Calculated properties

1. Sc2HfO5 (space group C2/c): r2SCAN calculated density 5.86 g/cm^3, energy above the convex hull of competing phases 50 meV atom⁻¹, cohesive energy 7.36 eV atom⁻¹
2. TiNi₈Zn₃ (space group Pmma): r2SCAN volume per atom 11.4 Å³/atom